First-principles data

Within DFT-r2SCAN, Rh6AgAuZn4 [No. 139] is found to have a density of 11.61 g/cm³, a mean distance to the nearest neighbour of 2.599 Å, a lattice constant a of 4.194 Å, a lattice constant c of 19.25 Å and a mean distance from the Rh site to its first shell of neighbours of 2.772 Å.

Within DFT-PBEsol, LiTaPt2 [No. 123] is found to have a density of 16.87 g/cm³, a mean distance to the nearest neighbour of 2.620 Å, a lattice constant a of 2.869 Å and a mean distance from the Ta site to its 12 nearest neighbours of 2.798 Å.

Within DFT-PBEsol, Y4GeAsSe2 [P2/m] is found to have a density of 5.775 g/cm³, a mean distance to the nearest neighbour of 2.848 Å, a lattice constant a of 7.043 Å, a lattice constant b of 4.065 Å, a lattice constant c of 7.044 Å and a β of the conventional cell of 109.5 °.

Nb4Ru5Al [No. 123] was studied in DFT-r2SCAN, where its density equals 9.796 g/cm³, its mean distance to the nearest neighbour equals 2.693 Å, its lattice constant a equals 3.079 Å, its lattice constant c equals 16.16 Å and its mean distance from the Nb site to its 12 nearest neighbours equals 2.846 Å.